[r²SCAN+rVV10] glassy Si2N2O, reaction Si-O + CH3OH → Si-OCH3 + H-O of one molecule with one Si-O bond, lowest-lying among such bonds considered (remark: barely checked against measurements; a learned potential made the glass; probably about 0.2 eV too low, to judge by coupled cluster on molecules; the attacked bond doesn't fully break): transition-state energy (relative to the free gas and the empty glass) = -0.12 eV
[DD-PBE0 on HSE06 geometries] MgO (space group Fm-3m), Ti on Mg's site next to a vacancy of O, charge +1, spin 1/2, about C2v symmetry, nucleus: Mg with 5 O at 2.06 to 2.10 Å, 4.23 Å from the atom with the most spin: quadrupole coupling eQVzz/h of ²⁵Mg = 3.43 MHz, net spin on the atom (in its Voronoi cell) = -0.017 electrons
[ωB97X-V] the transition state of the gas-phase ligand exchange ReCl5 + Zn(C2H5)2 → Re(C2H5)Cl4 + Zn(C2H5)Cl, triplet path: magnitude of the imaginary frequency = 59 cm-1, total Hirshfeld charge on the first reactant's atoms = 0.07 e, net spin population on the first reactant's atoms = 1.99
[r²SCAN] Si (space group #227), Cd_Si at the 60° perfect dislocation, Burgers vector 1/2⟨110⟩, line along ⟨110⟩, glide plane (111), core structure: glide set, with a 5/7 ring and its core atoms paired along the line, one defect per 15.4 Å of line (remark: this method missed its lab check): binding energy to the dislocation (positive if they attract, charge 0) = 1.31 eV
[r²SCAN] MgZnO2 (Pmc21) with W on 12.5% of the Mg sites (2.6×10²¹ cm⁻³), ordered alloy, periodic array of neutral dopants, at the undoped r2SCAN lattice, site symmetry m (remark: not checked against measurements; the host is distorted throughout the cell): mean nearest-neighbor distance of W = 2.002 Å, shortest nearest-neighbor distance of W = 1.906 Å, longest nearest-neighbor distance of W = 2.261 Å, displacement of W from the lattice site = 0.32 Å, magnetic moment per dopant = 2 μB, mean nearest-neighbor distance of the replaced atom in the undoped host = 1.964 Å
[optB88-vdW//rev-vdW-DF2] reaction Rh(hfac)(CO)2* → Rh(CO)2* + hfac* on Rh(111) precovered with 2.5 I per nm², 1.57 nm² cell, hfac: hexafluoroacetylacetonate (remark: the same calculation in rev-vdW-DF2 missed its lab check on clean surfaces' barriers; the barrier may be too high, as the path starts above the reactants' lowest state; the clean surface's cell may differ in width): energy of the transition state less that on the clean surface, both relative to the gas = 0.17 eV
[PBE0-D3(BJ)/SMD//B3LYP-D4] aqueous Al(OH)2(H2O)-AsH2 + HF reaction (Al–As cleavage, AlAs cluster model), 3 additional explicit H₂O, etchant at 1 mol L⁻¹, path starting with binding of the new group at the metal center (remark: this method missed its lab check; includes the metal's uptake of water; the metal may hold too few waters): Gibbs energy of the product complex relative to the separated reactants (25 °C) = -108.5 kJ/mol
[LAK on r²SCAN geometries] a-InGaZnO (In:Ga:Zn = 1:3:6), O atom (of a hydroxyl; neighbours Zn at 1.98 Å (which has 4 O), Zn at 2.15 Å (5 O), In at 2.33 Å (6 O); H at 0.983 Å; 0.98 Å from the defect) at interstitial H (charge +1; as a hydroxyl; nearest metals Zn at 2.4 Å, Zn at 2.4 Å, Zn at 2.5 Å, In at 2.8 Å and Ga at 2.8 Å) (remark: such values missed their lab check; a learned potential made the glass; includes a lasting rearrangement of the glass): quadrupole coupling C_Q of ¹⁷O = -5.47 MHz, field-gradient asymmetry η = 0.59
[PBEsol on HSE06 geometries] wurtzite AlN (space group #186), complex formed by a scandium-on-aluminum substitution and interstitial nitrogen, charge +1, spin 1, about Cs symmetry, nucleus: Al with 4 N at 1.86 to 1.90 Å, 4.34 Å from the atom with the most spin, mean of 2 alike: quadrupole coupling eQVzz/h of ²⁷Al = -3.06 MHz, net spin on the atom (in its Voronoi cell) = 0.005 electrons
[r²SCAN] substitutional Ti on the Co site at the coincidence-site interface of Si-terminated CoSi2(111) and elemental Ru(0001), A = 0.86 nm² per solute, coincidence lattice of 7:13 surface meshes, azimuthal rotation 5.2°, Ru strained by 2% and 2% (remark: not checked against measurements; an idealized interface, with no sites tried inside the Ru; the conductor would break within itself first): free-surface segregation energy from its most stable form, off the lattice sites beside an empty Co site, in bulk CoSi2 (negative if bound) (solute on the Ru fracture surface) = -0.36 eV
[r²SCAN] In-Zn-O in the amorphous phase (In:Zn at. ratio 1:5), Zn atom (bonded to 4 O; 2.23 Å from the defect) at interstitial H (charge +1; as a hydroxyl; nearest metals Zn at 2.2 Å, Zn at 2.4 Å, Zn at 2.6 Å, Zn at 2.7 Å and In at 2.8 Å) (remark: not checked against measurements; a learned potential made the glass; without the cell's charged background, about 0.2 eV higher per unit of positive charge; with the core hole its sign may differ): initial-state Zn 1s binding-energy shift (relative to its element's mean in the defect-free film) = -0.19 eV, initial-state Zn 1s binding-energy shift (relative to the same atom without the defect) = 0.11 eV
[PBEsol on r²SCAN geometries] WSi2 (space group I4/mmm), interstitial Ga (remark: not checked against measurements; may not be converged with the cell's size; a lower, disordered structure isn't counted; it pushes an atom of Si off its site): solution energy (against bulk Ga) = 6.35 eV
[DD-r²SCAN] cubic diamond (C), complex formed by substitutional aluminum and substitutional magnesium, lowest formation energy configuration for each q: lowest principal value of the elastic dipole (positive if it expands the crystal) (charge +1, Fermi level at the valence band top) = 34.3 eV, middle principal value of the elastic dipole (positive if it expands the crystal) (charge +1, Fermi level at the valence band top) = 56.5 eV, highest principal value of the elastic dipole (positive if it expands the crystal) (charge +1, Fermi level at the valence band top) = 56.5 eV
[DD-RSH-CAM] Dy2O3 (space group Ia-3), interstitial Pt: distance from the Pt atom to its nearest neighbour, O (charge +4) = 2.03 Å, distance from the Pt atom to its nearest neighbour, O (charge +3) = 2.05 Å, distance from the Pt atom to its nearest neighbour, O (charge +2) = 2.05 Å, distance from the Pt atom to its nearest neighbour, O (charge 0) = 1.94 Å, distance from the Pt atom to its nearest neighbour, O (charge -2) = 2.48 Å, distance from the Pt atom to its nearest neighbour, O (charge -3) = 2.38 Å
[r²SCAN on HSE06 geometries] baddeleyite-type HfO2, rhodium interstitial defect, charge +2, spin 1/2, about Ci symmetry, nucleus: Hf with 7 O at 2.04 to 2.24 Å, 7.03 Å from the atom with the most spin, mean of 2 alike: net spin on the atom (in its Voronoi cell) = 0.000 electrons
[GGA-PBEsol] antipolar orthorhombic (Pbca) Hf0.75Zr0.25O2 with Ga on 6.25% of the cation sites and compensating vacancies on 1.56% of the O sites, stress-free, one quasi-random Hf23Zr7Ga2O63 cell (remark: not checked against measurements): energy relative to the polar Pca21 phase = -4.7 meV per formula unit